DFT results

Lu2Hf4O11 in C2/m / r2SCAN / crystal density: 10.22 g/cc / E_hull (compound itself excluded from the hull): 40 meV atom⁻¹ / cohesive energy: 7.64 eV/atom
monoclinic ordered RhGe0.5Si0.5 in P21/m, No. 11 / r2SCAN / crystal density: 8.86 g/cc / E_hull (compound itself excluded from the hull): 2 meV atom⁻¹ / cohesive energy: 5.56 eV/atom / N(E_F): 0.41 per eV per atom
orthorhombic dicalcium ferrite in Pmm2, No. 25 / r2SCAN+U / crystal density: 4.14 g/cc / E_hull (compound itself excluded from the hull): 87 meV atom⁻¹ [lab value: Ca2Fe2O5 (Pnma): density 4.02 g/cm³ (single crystal, X-ray density, X-ray diffraction)]
monoclinic Li4CoRuO6 in C2, No. 5 / r2SCAN / crystal density: 4.65 g/cc / E_hull (compound itself excluded from the hull): 3 meV atom⁻¹ / cohesive energy: 4.65 eV/atom
hexagonal PdHg in P6/mmm, No. 191, no spin / r2SCAN / crystal density: 12.34 g/cc / cohesive energy: 2.49 eV/atom / N(E_F): 0.436 per eV per atom [lab value: PdHg (potarite, P4/mmm): density 15.03 g/cm³ (calculated from X-ray cell)]
tetragonal LiVCl2F4 in I4/mmm, No. 139 / r2SCAN+rVV10 / crystal density: 2.52 g/cc / E_hull (compound itself excluded from the hull): 56 meV atom⁻¹ / cohesive energy: 4.10 eV/atom
zinc-blende magnesium selenide / PBEsol / crystal density: 3.28 g/cc [lab value: MgSe (cubic): density 4.2 g/cm³]
Li4Mo5F19 in C2/m / r2SCAN+U / crystal density: 4.21 g/cc / E_hull (compound itself excluded from the hull): 39 meV atom⁻¹
monoclinic U2BN in P21/m, No. 11, no spin / r2SCAN / crystal density: 15.20 g/cc / cohesive energy: 6.20 eV/atom / N(E_F): 1.473 per eV per atom
orthorhombic NaCrO2(SO4) in Ama2, No. 40 / r2SCAN+U / crystal density: 2.74 g/cc / E_hull (compound itself excluded from the hull): 62 meV atom⁻¹
orthorhombic NaFeWO5 in P212121, No. 19 / r2SCAN+rVV10 / crystal density: 5.35 g/cc / cohesive energy: 5.65 eV/atom
orthorhombic Bi2O2(SeO3) in Cmc21, No. 36 / r2SCAN+rVV10 / crystal density: 7.87 g/cc / E_hull (compound itself excluded from the hull): 62 meV atom⁻¹ / cohesive energy: 3.95 eV/atom
orthorhombic ThPd in Pnma, No. 62 / r2SCAN / crystal density: 11.51 g/cc / E_hull (compound itself excluded from the hull): -34 meV atom⁻¹ / cohesive energy: 5.79 eV/atom / N(E_F): 0.84 per eV per atom
trigonal RbGd3O4F2 in P-3m1, No. 164 / r2SCAN+rVV10 / crystal density: 7.11 g/cc / E_hull (compound itself excluded from the hull): 141 meV atom⁻¹ / cohesive energy: 6.26 eV/atom
LiFeAs in I-4m2 / r2SCAN / crystal density: 4.61 g/cc / E_hull (compound itself excluded from the hull): 203 meV atom⁻¹ / cohesive energy: 3.33 eV/atom
tetragonal CuPdO2 in I4122, No. 98 / r2SCAN / crystal density: 7.24 g/cc / cohesive energy: 4.13 eV/atom
BaSnS2 in P21/c / r2SCAN+rVV10 / crystal density: 4.62 g/cc / E_hull (compound itself excluded from the hull): -15 meV atom⁻¹ / cohesive energy: 4.49 eV/atom [lab value: density 4.6298 g/cm³ (monoclinic, from X-ray cell)]
Na2HgSn in P63/mmc / r2SCAN / crystal density: 5.58 g/cc / E_hull (compound itself excluded from the hull): -27 meV atom⁻¹ / cohesive energy: 1.76 eV/atom / N(E_F): 0.08 per eV per atom
tetragonal SrCuSeF in P4/nmm, No. 129 / r2SCAN / crystal density: 5.70 g/cc / E_hull (compound itself excluded from the hull): -14 meV atom⁻¹ / cohesive energy: 4.53 eV/atom
orthorhombic PbLaO2Cl in Cmcm, No. 63 / r2SCAN+rVV10 / crystal density: 6.98 g/cc / E_hull (compound itself excluded from the hull): 43 meV atom⁻¹ / cohesive energy: 5.48 eV/atom
hexagonal LuMn6Ga2Sn4 in P6/mmm, No. 191 / r2SCAN / crystal density: 7.98 g/cc / E_hull (compound itself excluded from the hull): 4 meV atom⁻¹ / cohesive energy: 3.48 eV/atom / N(E_F): 0.59 per eV per atom
tetragonal CdAu2I4 in I41/a, No. 88 / PBE / crystal density: 2.44 g/cc / E_hull (compound itself excluded from the hull): 16 meV atom⁻¹ / cohesive energy: 2.02 eV/atom
MnPtSi in Pnma / PBE / crystal density: 10.81 g/cc / E_hull (compound itself excluded from the hull): 12 meV atom⁻¹ / cohesive energy: 5.20 eV/atom / N(E_F): 0.26 per eV per atom
KBC7 in P-6m2, no spin / r2SCAN / crystal density: 1.89 g/cc / cohesive energy: 6.83 eV/atom